Within r2SCAN, a free-standing 0.57 nm thick (001) film of tantalum phosphide (TaP) (I4₁md, no. 109) (4 atomic layers, unlike faces with the top one Ta-terminated, with 9 H atoms/nm² adsorbed in an ordered layer on the top face) (remark: the relaxation wasn't fully converged; magnetic here, unlike the bulk, perhaps spuriously) is found to have a height of H above the film's highest atom of 1.19 Å and a shortest distance from adsorbed H to Ta of 2.04 Å.